Compound & Symmetry & Case & Functional & Theoretical minimum direct energy gap [eV] \\
\hline
InLaSeTe & R3m & - & WC & 1.563 \\
ZnCd$_6$MgS$_8$ & P-42m & at 2 GPa & evGW0@r2SCAN & 2.755 \\